Computed values

LAK on r2SCAN geometries gives Ge-doped InAlP2 (P-4m2, 3.12% of Al sites substituted, 3.4×10²⁰ cm⁻³) (long-range-ordered alloy, regularly spaced neutral dopants, constrained to the pristine r2SCAN cell, no SO coupling) (remark: not checked against measurements) a calculated average majority-spin Ge s-level energy in the gap above the valence-band edge of 1.76 eV, a calculated majority-spin Ge s gap-level bottom above the VBM of 1.54 eV, a calculated highest energy of the majority-spin Ge s-like gap state above the top of the valence band of 1.82 eV, an occupancy of the majority-spin in-gap Ge s level of 99 % and a fraction on the germanium atom of the majority-spin Ge s level in the gap of 29 %.